DFT results

We ran r2SCAN on Ag4GeP10 (R3m) and found that its average Ag Bader charge is 0.16 e, its average Ge Bader charge is 0.48 e and its average P Bader charge is -0.11 e. We ran r2SCAN+rVV10 on KSrAsCl6 (P312) and found that its average K Bader charge is 0.87 e, its average Sr Bader charge is 1.63 e, its average As Bader charge is 1.38 e and its average Cl Bader charge is -0.65 e.